Simulation summary

With r²SCAN with HSE06 band edges, we obtain for Rh on Hf's site in monoclinic HfO2 (P21/c) (remark: less sure for a partly filled d or f shell; the host's gap may be too narrow) a transition level above valence band (+1/0) of 1.17 eV, a transition level below conduction band (+1/0) of 4.51 eV, a transition level above valence band (0/-1) of 1.95 eV, a transition level below conduction band (0/-1) of 3.74 eV, a transition level above valence band (-1/-3) of 4.11 eV and a transition level below conduction band (-1/-3) of 1.57 eV.
Calculations on zinc substituting for silicon in 4H-SiC (at the 2b Wyckoff position with 4 C nearest neighbours, average distance 1.89 Å) with r²SCAN with HSE06 band edges (remark: the host's gap may be too narrow) yield a transition level above valence band (-1/-2) of 1.47 eV and a transition level below conduction band (-1/-2) of 1.67 eV.